Calculated properties

GaAu<sub>3</sub>Y (Pnma) / r²SCAN / Y 4d electron count per atom (filled states): 2.2 / normalized first moment of the occupied Y 4d projected density of states about E<sub>F</sub>: -3.05 eV / Au 5d electron count per atom (filled states): 9.6 / normalized first moment of the occupied Au 5d projected density of states about E<sub>F</sub>: -4.89 eV / Ga 4s electron count per atom (filled states): 1.3 / normalized first moment of the occupied Ga 4s projected density of states about E<sub>F</sub>: -7.03 eV
La3FeO6 (Cmc21) / r²SCAN+U / La 5d electron count per atom (filled states): 1.1 / lanthanum 5d band centre (filled states only, valence band top at zero): -2.22 eV / La 4f electron count per atom (filled states): 0.2 / lanthanum 4f band centre (filled states only, valence band top at zero): -1.33 eV / Fe 3d electron count per atom (filled states): 5.7 / iron 3d band centre (filled states only, valence band top at zero): -4.84 eV
Cu<sub>2</sub>Pt<sub>2</sub>Zr (C2/m) / r²SCAN / Zr 4d electron count per atom (filled states): 3.1 / normalized first moment of the occupied Zr 4d projected density of states about E<sub>F</sub>: -3.10 eV / Pt 5d electron count per atom (filled states): 9.0 / normalized first moment of the occupied Pt 5d projected density of states about E<sub>F</sub>: -3.50 eV / Cu 3d electron count per atom (filled states): 9.7 / normalized first moment of the occupied Cu 3d projected density of states about E<sub>F</sub>: -2.81 eV
AlNi<sub>3</sub>La<sub>3</sub> (Cmcm) / r²SCAN / La 5d electron count per atom (filled states): 2.4 / normalized first moment of the occupied La 5d projected density of states about E<sub>F</sub>: -1.89 eV / La 4f electron count per atom (filled states): 0.2 / normalized first moment of the occupied La 4f projected density of states about E<sub>F</sub>: -1.53 eV / Ni 3d electron count per atom (filled states): 8.9 / normalized first moment of the occupied Ni 3d projected density of states about E<sub>F</sub>: -1.85 eV
SnTl<sub>4</sub>Se<sub>3</sub> (I4/mcm) / r²SCAN+rVV10 / Tl 6s electron count per atom (filled states): 1.7 / normalized first moment of the occupied Tl 6s projected density of states about E<sub>F</sub>: -5.20 eV / Tl 6p electron count per atom (filled states): 1.2 / Sn 5s electron count per atom (filled states): 1.8 / normalized first moment of the occupied Sn 5s projected density of states about E<sub>F</sub>: -6.28 eV / Sn 5p electron count per atom (filled states): 1.6
Al<sub>4</sub>ZnFe<sub>15</sub> (P4/mmm) / r²SCAN / Fe 3d electron count per atom (filled states): 6.8 / normalized first moment of the occupied Fe 3d projected density of states about E<sub>F</sub>: -2.60 eV / Zn 3d electron count per atom (filled states): 9.9 / normalized first moment of the occupied Zn 3d projected density of states about E<sub>F</sub>: -7.45 eV / Al 3p electron count per atom (filled states): 2.6 / normalized first moment of the occupied Al 3p projected density of states about E<sub>F</sub>: -3.95 eV
UTlO<sub>3</sub>F (P2<sub>1</sub>/m) / r²SCAN / U 5f electron count per atom (filled states): 2.5 / uranium 5f band centre (filled states only, valence band top at zero): -1.99 eV / O 2p electron count per atom (filled states): 4.4 / oxygen 2p band centre (filled states only, valence band top at zero): -2.43 eV / F 2p electron count per atom (filled states): 5.5 / fluorine 2p band centre (filled states only, valence band top at zero): -3.60 eV
Zn<sub>4</sub>K<sub>3</sub>RbCl<sub>12</sub> (R32) / r²SCAN+rVV10 / Rb 4p electron count per atom (filled states): 6.0 / rubidium 4p band centre (filled states only, valence band top at zero): -8.48 eV / K 3p electron count per atom (filled states): 6.0 / potassium 3p band centre (filled states only, valence band top at zero): -10.80 eV / Zn 3d electron count per atom (filled states): 10 / zinc 3d band centre (filled states only, valence band top at zero): -4.82 eV
AlZn<sub>2</sub>Au<sub>4</sub>Cu (R-3m) / r²SCAN / Cu 3d electron count per atom (filled states): 9.8 / normalized first moment of the occupied Cu 3d projected density of states about E<sub>F</sub>: -2.62 eV / Au 5d electron count per atom (filled states): 9.7 / normalized first moment of the occupied Au 5d projected density of states about E<sub>F</sub>: -5.35 eV / Zn 3d electron count per atom (filled states): 10 / normalized first moment of the occupied Zn 3d projected density of states about E<sub>F</sub>: -7.98 eV
SnZn<sub>2</sub>Ni<sub>9</sub> (P4/mmm) / r²SCAN / Ni 3d electron count per atom (filled states): 8.9 / normalized first moment of the occupied Ni 3d projected density of states about E<sub>F</sub>: -1.86 eV / Zn 3d electron count per atom (filled states): 10 / normalized first moment of the occupied Zn 3d projected density of states about E<sub>F</sub>: -7.21 eV / Sn 5s electron count per atom (filled states): 1.5 / normalized first moment of the occupied Sn 5s projected density of states about E<sub>F</sub>: -8.64 eV
TmCoGa5 (P4/mmm) / r²SCAN / Tm 5d electron count per atom (filled states): 2.6 / normalized first moment of the occupied Tm 5d projected density of states about E<sub>F</sub>: -3.15 eV / Co 3d electron count per atom (filled states): 8.0 / normalized first moment of the occupied Co 3d projected density of states about E<sub>F</sub>: -1.86 eV / Ga 4s electron count per atom (filled states): 1.0 / normalized first moment of the occupied Ga 4s projected density of states about E<sub>F</sub>: -6.71 eV
YCo2NiGa4 (R-3m) / r²SCAN / Y 4d electron count per atom (filled states): 2.1 / normalized first moment of the occupied Y 4d projected density of states about E<sub>F</sub>: -2.12 eV / Co 3d electron count per atom (filled states): 7.9 / normalized first moment of the occupied Co 3d projected density of states about E<sub>F</sub>: -2.09 eV / Ni 3d electron count per atom (filled states): 8.9 / normalized first moment of the occupied Ni 3d projected density of states about E<sub>F</sub>: -2.34 eV
XeF<sub>2</sub> (I4/mmm) / r²SCAN+rVV10 / Xe 5p electron count per atom (filled states): 4.6 / xenon 5p band centre (filled states only, valence band top at zero): -2.58 eV / F 2p electron count per atom (filled states): 5.5 / fluorine 2p band centre (filled states only, valence band top at zero): -2.68 eV
FrAmO<sub>11</sub>N<sub>3</sub> (R-3c) / r²SCAN / O 2p electron count per atom (filled states): 4.4 / oxygen 2p band centre (filled states only, valence band top at zero): -2.61 eV
Ru<sub>2</sub>LaBaGe<sub>2</sub> (P4mm) / r²SCAN / Ru 4d electron count per atom (filled states): 7.5 / normalized first moment of the occupied Ru 4d projected density of states about E<sub>F</sub>: -2.30 eV / Ge 4s electron count per atom (filled states): 1.4 / normalized first moment of the occupied Ge 4s projected density of states about E<sub>F</sub>: -8.93 eV / Ge 4p electron count per atom (filled states): 2.9 / normalized first moment of the occupied Ge 4p projected density of states about E<sub>F</sub>: -2.96 eV
C12H17OP (P21) / r²SCAN+rVV10 / O 2p electron count per atom (filled states): 5.0 / oxygen 2p band centre (filled states only, valence band top at zero): -1.64 eV